First-principles data

With hybrid DFT (HSE06), we obtain for the (110) face of silver antimonide Ag<sub>8</sub>Sb (I4/mmm) (12.3-Å-thick slab) a WF of 4.14 eV.

With DFT (PBEsol), we obtain for the (0001) face of lanthanum palladium boride La<sub>2</sub>Pd<sub>6</sub>B (P-3m1) (5.3-Å-thick slab) (remark: doubtful) a WF of 3.66 eV.

Calculations on the (110) face of Au-Cu compound Au<sub>5</sub>Cu (P4/mmm) (4.0-Å-thick slab) with AM05 yield a WF of 5.24 eV.

Calculations on the (10-10) face of Ca-V-Ir compound Ca<sub>2</sub>VIr<sub>3</sub> (P6<sub>3</sub>/mmc) (14.2-Å-thick slab) with vdW-DF-cx yield a WF of 2.31 eV.

With PBEsol+SOC, we obtain for the (110) face of Nb-Cr compound NbCr (Pm-3m) (4.3-Å-thick slab) a WF of 4.52 eV.

With DFT (PBEsol), we obtain for the (100) face of scandium rhodium copper silicide ScRhCuSi<sub>2</sub> (I-4m2) (3.8-Å-thick slab) a WF of 4.45 eV.

With hybrid DFT (HSE06), we obtain for a neutral Te monovacancy (V<sub>Te</sub>) in a sheet of ZrSeTe (periodic cell with 48 atoms) a WF of 4.70 eV.

Calculations on the (001) face of Hf-Zn compound Hf<sub>2</sub>Zn<sub>3</sub> (Cmcm) (8.4-Å-thick slab) with DFT (PBEsol) yield a WF of 4.38 eV.